a-InGaZnO4, In atom (bonded to 5 O; 3.88 Å from the defect) at an O vacancy (charge 0; the missing O was bonded to 2 In and 1 Zn; nearest metals In at 1.7 Å, In at 2.0 Å, Zn at 2.6 Å, Ga at 3.4 Å and Ga at 3.7 Å) by LAK on r2SCAN geometries (remark: such values missed their lab check, which had only other elements; a learned potential made the glass; the sign means little, as η is near 1) → quadrupole coupling C_Q of ¹¹⁵In -186 MHz